DFT results

| compound | system | method | remark | result |
|---|---|---|---|---|
| the reaction cyclo[CH2CH2CH2CH2CH]* → cyclo[CH2CH2CH2CHCH]* + H* on Si-terminated NiSi2(111) | - | RPBE//rev-vdW-DF2 | not checked against measurements | reaction energy (each species adsorbed separately) 0.49 eV |
| C2H2* dissociation to 2 CH* on Rh(111) pre-covered with 4.0 I atoms/nm² | 1.01 nm² cell | r²SCAN+rVV10//rev-vdW-DF2 | not checked against measurements; the slab's lower magnetic state isn't used | reaction energy (each species adsorbed separately) -0.58 eV |
| the reaction CH3CHCH* → CH2CHCH* + H* on Si-terminated MnP-type RhSi(011) (axes b < a < c) | - | optB88-vdW//rev-vdW-DF2 | not checked against measurements | reaction energy (each species adsorbed separately) -0.06 eV |
| OH-terminated amorphous HfO2 (6.7 OH nm⁻²) | reaction benzaldehyde → benzaldehyde* (bound by its C and its O), 1.19 nm² cell | HSE06-D3(BJ)//r²SCAN+rVV10 | not checked against measurements; one patch of a glass that a learned potential made | reaction energy (from the separated reactants to the adsorbed products) -1.02 eV |
| conversion of adsorbed CH2CN and adsorbed oxygen into adsorbed CHCN and adsorbed OH on Cu(111) | - | optB88-vdW//rev-vdW-DF2 | not checked against measurements | reaction energy (each species adsorbed separately) 0.12 eV |
| reaction Ir(CO)* → Ir* + CO* on Al/Ir-terminated IrAl(110) | - | r²SCAN+rVV10//rev-vdW-DF2 | this method puts whole depositions too far uphill | reaction energy (each species adsorbed separately) 0.14 eV |
| OH-terminated amorphous TiO2 (4.1 OH nm⁻²) | reaction AcOH → OAc* + H* (by O-H scission; AcOH = acetic acid), 1.46 nm² cell | optB88-vdW//r²SCAN+rVV10 | not checked against measurements; one patch of a glass that a learned potential made | reaction energy (from the separated reactants to the adsorbed products) -1.16 eV |
| CH2NH2* dissociation into CH2* and NH2* on the Al/Co-terminated CoAl(110) surface | - | RPBE//rev-vdW-DF2 | not checked against measurements | reaction energy (each species adsorbed separately) -0.23 eV |